Simulation summary

Within r2SCAN+rVV10, the band of the O-H stretch of OH bonded to Hf and Si (one mode per cell) at the reacting site before the step O-Hf(OMe)3* → O-HfH(OMe)2* + H2C=O (earlier: Hf(OMe)4 monomer binds at O-H and loses OMe as MeOH) on α-cristobalite SiO₂(101) with a single-silanol density of 4.9 nm⁻² (slab model with a cell area of 1.6 nm²) is found to have a mean bond length ⟨r⟩ of the stretching bonds of 0.969 Å and an interatomic force constant along the bond axis, from the Cartesian Hessian of 46.0 eV/Å².